- amorphous multicomponent oxide with In, Ga and Zn cations in a mole ratio of 2:1:1, Ga atom (bonded to 4 O at 1.80 to 1.86 Å), quenched sample no. 1, free of defects: HSE06 on r2SCAN geometries (remark: such values missed their lab check; a learned potential made the glass; the sign means little, as η is near 1) ⁷¹Ga quadrupolar coupling constant C_Q -15.0 MHz
- amorphous multicomponent oxide with In, Ga and Zn cations in a mole ratio of 1:4:1, Ga atom (bonded to 4 O; 3.79 Å from the defect) at an O vacancy (charge +2; the missing O was bonded to 3 Ga; nearest metals Ga at 2.0 Å, Ga at 2.1 Å, Ga at 2.2 Å, Ga at 2.9 Å and Ga at 3.5 Å): HSE06 on r2SCAN geometries (remark: such values missed their lab check; a learned potential made the glass; includes a lasting rearrangement of the glass; the sign means little, as η is near 1) ⁷¹Ga quadrupolar coupling constant C_Q 14.7 MHz
- amorphous multicomponent oxide with In, Ga and Zn cations in a mole ratio of 4:2:3, Ga atom (bonded to 5 O; 3.96 Å from the defect) at an O vacancy (charge +2; the missing O was bonded to 4 In; nearest metals In at 2.3 Å, In at 2.3 Å, In at 2.6 Å, In at 2.6 Å and In at 3.3 Å): DFT (r2SCAN) (remark: such values missed their lab check; a learned potential made the glass) ⁷¹Ga quadrupolar coupling constant C_Q 13.5 MHz, asymmetry parameter η of the electric field gradient tensor 0.73
- amorphous gallium zinc oxide with an atomic Ga:Zn ratio of 5:1, Ga atom (bonded to 4 O; 3.77 Å from the defect) at an O vacancy holding two H (charge +2; as one H on metal and a hydroxyl; the missing O was bonded to 3 Ga; nearest metals Ga at 1.8 Å, Ga at 1.9 Å, Ga at 2.2 Å, Ga at 3.4 Å and Ga at 3.7 Å): LAK on r2SCAN geometries (remark: such values missed their lab check; a learned potential made the glass; the sign means little, as η is near 1) ⁷¹Ga quadrupolar coupling constant C_Q 23.6 MHz
- InGaZnO4 in a low-density amorphous state at 5.24 g/cm³, Ga atom (bonded to 4 O; 3.15 Å from the defect) at an O vacancy holding one H (charge -1; as H on metal; the missing O was bonded to 1 In and 2 Zn; nearest metals Zn at 1.9 Å, In at 2.4 Å, Zn at 2.8 Å, Ga at 3.2 Å and Ga at 3.4 Å): LAK on r2SCAN geometries (remark: such values missed their lab check; a learned potential made the glass; metals trap two of the electrons, and in HSE06 such forms are almost never as stable as charge +1; the sign means little, as η is near 1) ⁷¹Ga quadrupolar coupling constant C_Q -12.7 MHz
- amorphous gallium zinc oxide with an atomic Ga:Zn ratio of 1:2, Ga atom (bonded to 4 O at 1.81 to 1.89 Å) (the lower in coupling of 2 such), quenched sample no. 1, free of defects: HSE06 on r2SCAN geometries (remark: such values missed their lab check; a learned potential made the glass; the sign means little, as η is near 1) ⁷¹Ga quadrupolar coupling constant C_Q 10.4 MHz
- amorphous In-Ga oxide (In:Ga = 3:1), Ga atom (bonded to 5 O; 2.91 Å from the defect) at interstitial H (charge +1; as a hydroxyl; nearest metals In at 2.6 Å, In at 2.7 Å, In at 2.8 Å, Ga at 2.9 Å and In at 3.5 Å): DFT (r2SCAN) (remark: such values missed their lab check; a learned potential made the glass) ⁷¹Ga quadrupolar coupling constant C_Q -17.3 MHz, asymmetry parameter η of the electric field gradient tensor 0.41
- amorphous multicomponent oxide with In, Ga and Zn cations in a mole ratio of 1:2:1, Ga atom (bonded to 5 O; 3.93 Å from the defect) at interstitial H (charge +1; as a hydroxyl; nearest metals In at 2.5 Å, Ga at 2.5 Å, In at 2.6 Å, Ga at 3.0 Å and Ga at 3.0 Å): HSE06 on r2SCAN geometries (remark: such values missed their lab check; a learned potential made the glass; includes a lasting rearrangement of the glass) ⁷¹Ga quadrupolar coupling constant C_Q 10.2 MHz
- amorphous multicomponent oxide with In, Ga and Zn cations in a mole ratio of 5:1:6, Ga atom (bonded to 4 O; 3.09 Å from the defect) at interstitial H (charge -1; as H on metal; nearest metals Zn at 1.7 Å, In at 2.0 Å, In at 2.6 Å, Zn at 3.0 Å and Ga at 3.1 Å): DFT (r2SCAN) (remark: such values missed their lab check; a learned potential made the glass; usually not the lowest form at this charge) ⁷¹Ga quadrupolar coupling constant C_Q -15.0 MHz, asymmetry parameter η of the electric field gradient tensor 0.33
- amorphous In-Ga-Zn oxide (In:Ga:Zn = 1:3:2), Ga atom (bonded to 4 O; 2.47 Å from the defect) at an O vacancy holding one H (charge -1; as H on metal; the missing O was bonded to 1 In, 1 Ga and 1 Zn; nearest metals Zn at 1.8 Å, In at 2.3 Å, Ga at 2.8 Å, Zn at 3.2 Å and Ga at 3.5 Å): HSE06 on r2SCAN geometries (remark: such values missed their lab check; a learned potential made the glass; metals trap two of the electrons, and in HSE06 such forms are almost never as stable as charge +1; includes a lasting rearrangement of the glass) ⁷¹Ga quadrupolar coupling constant C_Q 21.5 MHz
- amorphous multicomponent oxide with In, Ga and Zn cations in a mole ratio of 2:1:2, Ga atom (bonded to 4 O; 2.52 Å from the defect) at interstitial H (charge +1; as a hydroxyl; nearest metals Zn at 2.4 Å, In at 2.5 Å, Ga at 2.5 Å, Ga at 2.5 Å and Zn at 2.6 Å): DFT (r2SCAN) (remark: such values missed their lab check; a learned potential made the glass) ⁷¹Ga quadrupolar coupling constant C_Q 23.3 MHz, asymmetry parameter η of the electric field gradient tensor 0.36
- amorphous indium gallium oxide with an atomic In:Ga ratio of 1:1, Ga atom (bonded to 4 O; 3.48 Å from the defect) at an O vacancy (charge 0; the missing O was bonded to 3 In; nearest metals In at 1.7 Å, In at 1.9 Å, In at 2.6 Å, Ga at 3.4 Å and Ga at 3.5 Å): DFT (r2SCAN) (remark: such values missed their lab check; a learned potential made the glass) ⁷¹Ga quadrupolar coupling constant C_Q 24.8 MHz, asymmetry parameter η of the electric field gradient tensor 0.54
- amorphous In-Ga-Zn oxide (In:Ga:Zn = 1:1:2), Ga atom (bonded to 4 O at 1.82 to 1.88 Å), defect-free, quenched sample 4: DFT (r2SCAN) (remark: such values missed their lab check; a learned potential made the glass) ⁷¹Ga quadrupolar coupling constant C_Q -14.5 MHz, asymmetry parameter η of the electric field gradient tensor 0.73
- amorphous In-Ga-Zn oxide (In:Ga:Zn = 2:2:1), Ga atom (bonded to 4 O at 1.81 to 1.86 Å), defect-free, quenched sample 8: DFT (r2SCAN) (remark: such values missed their lab check; a learned potential made the glass) ⁷¹Ga quadrupolar coupling constant C_Q 10.4 MHz, asymmetry parameter η of the electric field gradient tensor 0.19
- a-Ga2O3, Ga atom (bonded to 5 O; 3.43 Å from the defect) at an O vacancy (charge 0; the missing O was bonded to 3 Ga; nearest metals Ga at 1.3 Å, Ga at 1.8 Å, Ga at 1.9 Å, Ga at 3.2 Å and Ga at 3.4 Å): LAK on r2SCAN geometries (remark: such values missed their lab check; a learned potential made the glass; includes a lasting rearrangement of the glass) ⁷¹Ga quadrupolar coupling constant C_Q -15.5 MHz
- amorphous indium gallium oxide with an atomic In:Ga ratio of 1:5, Ga atom (bonded to 4 O at 1.82 to 1.85 Å) (the higher in coupling of 2 such), quenched sample no. 2, free of defects: HSE06 on r2SCAN geometries (remark: such values missed their lab check; a learned potential made the glass) ⁷¹Ga quadrupolar coupling constant C_Q -9.7 MHz
- amorphous In-Ga-Zn oxide (In:Ga:Zn = 3:1:1), Ga atom (bonded to 5 O; 3.71 Å from the defect) at an O vacancy (charge +2; the missing O was bonded to 3 In; nearest metals In at 2.2 Å, In at 2.2 Å, In at 2.7 Å, In at 3.4 Å and In at 3.6 Å): DFT (r2SCAN) (remark: such values missed their lab check; a learned potential made the glass; includes a lasting rearrangement of the glass) ⁷¹Ga quadrupolar coupling constant C_Q -17.6 MHz, asymmetry parameter η of the electric field gradient tensor 0.82
- amorphous gallium zinc oxide with an atomic Ga:Zn ratio of 1:1, Ga atom (with a share of the trapped electrons; neighbours O at 1.80, 1.88 and 1.90 Å; nearest metal Zn at 2.56 Å; 1.65 Å from the defect) at an O vacancy (charge 0; the missing O was bonded to 1 Ga and 3 Zn; nearest metals Zn at 1.5 Å, Ga at 1.7 Å, Zn at 1.8 Å, Zn at 2.5 Å and Ga at 3.3 Å): HSE06 on r2SCAN geometries (remark: such values missed their lab check; a learned potential made the glass; the sign means little, as η is near 1) ⁷¹Ga quadrupolar coupling constant C_Q 18.5 MHz, asymmetry parameter η of the electric field gradient tensor 0.93
- amorphous multicomponent oxide with In, Ga and Zn cations in a mole ratio of 3:1:2, Ga atom (bonded to 5 O; 2.38 Å from the defect) at interstitial H (charge -1; as a hydroxyl; nearest metals Zn at 2.3 Å, Ga at 2.4 Å, Zn at 2.7 Å, In at 2.8 Å and Ga at 2.8 Å): HSE06 on r2SCAN geometries (remark: such values missed their lab check; a learned potential made the glass; it may ionize in a larger cell; metals trap two of the electrons, and in HSE06 such forms are almost never as stable as charge +1; includes a lasting rearrangement of the glass) ⁷¹Ga quadrupolar coupling constant C_Q -20.2 MHz
- amorphous indium gallium oxide with an atomic In:Ga ratio of 1:2, Ga atom (bonded to 6 O; to 5 O without the defect; 3.19 Å from the defect) at interstitial H (charge -1; as a hydroxyl; nearest metals Ga at 2.3 Å, Ga at 2.5 Å, In at 2.7 Å, Ga at 2.9 Å and In at 3.1 Å): LAK on r2SCAN geometries (remark: such values missed their lab check; a learned potential made the glass; metals trap two of the electrons, and in HSE06 such forms are almost never as stable as charge +1) ⁷¹Ga quadrupolar coupling constant C_Q 16.2 MHz
- amorphous Ga-Zn oxide (Ga:Zn = 2:1), Ga atom (bonded to 4 O at 1.80 to 1.93 Å) (the higher in coupling of 2 such), defect-free, quenched sample 2: DFT (r2SCAN) (remark: such values missed their lab check; a learned potential made the glass) ⁷¹Ga quadrupolar coupling constant C_Q 12.9 MHz, asymmetry parameter η of the electric field gradient tensor 0.31
- amorphous multicomponent oxide with In, Ga and Zn cations in a mole ratio of 1:3:6, Ga atom (bonded to 4 O at 1.79 to 1.91 Å), quenched sample no. 4, free of defects: r2SCAN with semicore states (remark: such values missed their lab check; a learned potential made the glass) ⁷¹Ga quadrupolar coupling constant C_Q -19.8 MHz
- amorphous In-Ga-Zn oxide (In:Ga:Zn = 2:3:1), Ga atom (bonded to 4 O; 2.88 Å from the defect) at an O vacancy holding one H (charge +1; as H on metal; the missing O was bonded to 1 In and 2 Ga; nearest metals Ga at 1.7 Å, In at 2.0 Å, Ga at 2.8 Å, Ga at 2.9 Å and Ga at 3.3 Å): HSE06 on r2SCAN geometries (remark: such values missed their lab check; a learned potential made the glass) ⁷¹Ga quadrupolar coupling constant C_Q -16.8 MHz
- amorphous In-Ga oxide (In:Ga = 2:1), Ga atom (bonded to 5 O; 2.06 Å from the defect) at an O vacancy holding one H (charge +1; as H on metal; the missing O was bonded to 1 In and 2 Ga; nearest metals Ga at 2.1 Å, Ga at 2.5 Å, In at 3.1 Å, Ga at 3.2 Å and Ga at 3.6 Å): LAK on r2SCAN geometries (remark: such values missed their lab check; a learned potential made the glass; the sign means little, as η is near 1) ⁷¹Ga quadrupolar coupling constant C_Q -9.7 MHz
- amorphous multicomponent oxide with In, Ga and Zn cations in a mole ratio of 2:1:3, Ga atom (bonded to 5 O at 1.86 to 2.33 Å), quenched sample no. 1, free of defects: DFT (r2SCAN) (remark: such values missed their lab check; a learned potential made the glass) ⁷¹Ga quadrupolar coupling constant C_Q -16.5 MHz, asymmetry parameter η of the electric field gradient tensor 0.80